DFT results

crystal & space group & system & theory & N(E) within ~0.4 eV of EF [states/eV per atom] \\
\hline
Ir1 Rh1 Ta1 & #194 & neutral Ir-on-Ta antisite defect (Ir_Ta), 36-atom cell & DFT (PBEsol) & 0.764 \\